First-principles data

CdPbSn₂Cl₈, 2D form by DFT-PBEsol (remark: doubtful: it includes the strain energy of another functional's geometry) => mixing energy relative to isostructural PbSnCl₄ and CdSnCl₄ sheets 1.444 meV/atom